DFT results

N-for-O substitution with extra F near the interface of a-SiO2 capping a-InGaZnO4 (model 2) (depth in a-InGaZnO4 = 3.5 Å, relative to interface 1) was studied in HSE06 hybrid DFT (remark: one site in one model; the glass itself may hold the carrier; includes a wider rearrangement of the stack; an unsure charge correction; this method missed its lab check), where its defect level (+6/+4) above E_V of a-InGaZnO4 equals 0.65 eV.